Calculated properties

compound, space group, method, highest spin moment of any atom [μB]
CrAuSe₄, "P2/m, monoclinic", BEEF-vdW, 2.901